Computed values

Within r²SCAN, Mg2TiB6 in P6/mmm is found to have a ρ_calc of 3.23 g/cm^3, an energy relative to the most stable decomposition products of 5 meV per atom, a cohesive energy per atom of 5.52 eV per atom and a D(E_F) of 0.15 per eV per atom. the hafnium cadmium nitride Hf2CdN in P6_3/mmc, #194 was studied in r²SCAN, where its ρ_calc equals 11.97 g/cm^3, its energy relative to the most stable decomposition products equals 9 meV per atom, its cohesive energy per atom equals 5.66 eV per atom and its D(E_F) equals 0.33 per eV per atom. Sc11Rh4Al9 in Cmmm was studied in r²SCAN, where its ρ_calc equals 4.26 g/cm^3, its energy relative to the most stable decomposition products equals 25 meV per atom, its cohesive energy per atom equals 4.80 eV per atom and its D(E_F) equals 0.48 per eV per atom. the calcium vanadium oxide Ca4VO5 in I4/m, #87 was studied in r2SCAN+U, where its ρ_calc equals 3.74 g/cm^3 and its energy relative to the most stable decomposition products equals 35 meV per atom.